Computed values

crystal	symmetry	system	method	remark	isotropic part of the ²⁹Si hyperfine tensor [MHz]	b(²⁹Si) (A∥ = a + 2b) [MHz]
4H-SiC	P6_3mc	Ir in an interstitial position, 4H polytype, charge +2, spin 1/2, about Cs symmetry, nucleus: Si with 4 C at 1.77 to 2.05 Å and 1 Ir at 2.20 Å, 2.2 Å from the atom with the most spin, mean of 2 alike	PBEsol on HSE06 geometries	this charge is never the stable one; sensitive to the k-mesh; the isotropic part lacks core polarization	-3.45	-7.29
diamond cubic Si	Fd-3m	Zn on Si's site next to interstitial Ni, charge 0, spin 1, about C3v symmetry, nucleus: Si with 3 Si at 2.34 to 2.36 Å, 1 Ni at 2.49 Å and 1 Zn at 2.51 Å, 2.49 Å from the atom with the most spin, mean of 3 alike	r2SCAN on HSE06 geometries	the ground state is unsure; the isotropic part lacks core polarization	-41.2	-9.93